- LuAuP2 [P4/nmm]: HSE06 energy of formation -0.69 eV per atom